Computed values

r2SCAN+rVV10//rev-vdW-DF2 gives RuCl2(CO) on Al/Ru-terminated RuAl(110) (remark: the same calculation in rev-vdW-DF2 missed its lab check; the slab's lower magnetic state isn't used) an energy of formation from Ru(s), CH4(g), H2O(g), HCl(g) and H2(g) of -0.76 eV.
rev-vdW-DF2 predicts that the band of the umbrella of CH3 bonded to Pt (the lower in wavenumber of 2 such; 2 modes per cell) at the reacting site after the step Pt(MeCp)Me3 → C9H15Pt* + H* (Pt(MeCp)Me3 dissociates at a C-H bond of the ring's methyl) on O/Ir(111) at θ = 1/4 ML, fcc hollow sites, (2×2) (1.0 nm² cell) (remark: not checked against measurements; the product may have lower forms) has a surface-normal component of the infrared intensity per cell of 2.3 km/mol.
r2SCAN + one-dimensional multiphonon theory with HSE06 coupling predicts that the Ga-H pair (Ga_Al–H_i) in alpha-aluminium oxide (net spin 1 μB at charge 0 and 0 μB at charge -1) (remark: one charge is never the lowest (negative U); other routes probably dominate; such values missed their lab check badly, and real capture can be far faster) has a hole capture cross section by direct multiphonon emission at room temperature for the defect in charge state -1 of 5.6e-19 cm².
optB88-vdW//rev-vdW-DF2 gives CH3CH(CH3)OH(ads) → CH3C(CH3)OH(ads) + H(ads) on Rh(111) with 1.3 nm⁻² of preadsorbed hexafluoroacetylacetonate (1.57 nm² cell, hfac: hexafluoroacetylacetonate) (remark: the same calculation in rev-vdW-DF2 missed its lab check on clean surfaces' barriers) an activation energy from the adsorbed reactant of 1.09 eV.
PBEsol gives B at the coincidence interface of Cu(111) with Ta-terminated WC-type TaN(0001) (one solute atom per 0.66 nm², matched at 4:3 surface cells, rotated by 30°, TaN strained by -0.6% and -0.6%) (remark: the same calculation in r2SCAN missed its lab check; an idealized interface, with no sites tried inside the TaN; the conductor would break within itself first) a change in ideal work of separation per segregant atom, Rice-Wang thermodynamic model, segregant on the Cu fracture surface (negative if embrittling) of 1.05 eV.
HSE06 gives Pd on Ga's site in wurtzite GaN in P63mc (charge 0, spin 3/2, about C3v symmetry, nucleus: Pd with 4 N at 2.09 Å, part of the defect and with the most spin) (remark: transition-metal guests' couplings missed their lab check; the orbital term is left out, and may be large) an anisotropic hyperfine parameter b for ¹⁰⁵Pd (A∥ = a + 2b) of 0.22 MHz.
DD-RSH-CAM gives interstitial Pd in galena (PbS) in Fm-3m a Pd–S nearest-neighbour bond length for charge 0 of 2.31 Å.
finite-field PBEsol gives those unreacted N-H bonds that were held in place (5 per cell) around the step N-H* + MoO2Cl2 → N-MoO2Cl* + HCl on AlN(10-10) passivated with one NH2 group on every outermost Al and one H atom on every outermost N (0.9 nm² cell) (remark: not checked against measurements; each bond is taken as a local mode) a combined infrared band strength of their stretches prior to the step, for polarisation normal to the surface of 115 km/mol.
PBEsol gives the band of the Mo-Cl stretch of Cl bonded to Mo (mixed with the torsion of OH bonded to Si; skeletal bend at Mo bonded to Cl and three O; one mode per cell) at the reacting site after the step O-H* + MoO2Cl2 → O-MoO2Cl* + HCl on OH-functionalized Si(111) surface with one group bonded to each top-layer Si (1.2 nm² cell) (remark: an idealized termination; the product may have lower forms) an ω_harm of 467 cm⁻¹.
RPBE//r2SCAN+rVV10 gives the reaction HBr(g) → Br(surface) + 1/2 H2(g) on Br/Pd(111) with 1.3 Br atoms nm⁻² adsorbed on the originally clean surface (0.79 nm² cell) (remark: r2SCAN+rVV10 missed its lab check; its electronic state is in doubt; r2SCAN+rVV10's magnetism here may be an artefact) an average reaction energy from zero to this coverage of -0.83 eV.
ωB97M-V//r2SCAN+rVV10 gives the reaction Hf* + 4 F* + 2 CH3OH(g) → Hf vacancy + HfF2(OCH3)2(g) + 2 HF(g) at a top Hf atom (originally bonded to 6 F; already out on the surface, 6.3 Å from its lattice site) on surface-fluorinated monoclinic HfO2(-111) (F coverage: 18.3 atoms/nm²) (in a rebuilt form of the surface, 1.31 nm² cell) (remark: r2SCAN+rVV10 missed its lab check on which materials etch; the surface has many rebuilt forms, and lower ones may exist; the surface is metastable, as it has a lower form) an overall reaction energy, normalised to the number of atoms removed of 3.34 eV.
r²SCAN predicts that S diffusion along the coincidence interface of Cu(111) with C-terminated 3C-SiC(-1-1-1) (matched at 13:9 surface cells, rotated by 13.9°, SiC strained by -1.4% and -1.4%) (remark: this method missed its lab check; an idealized interface) has an excess energy of S on a substitutional site over the most favorable S configuration there of 0.00 eV and a ΔE(S_Cu–V_Cu) vs. the lowest-energy S configuration there of 0.44 eV.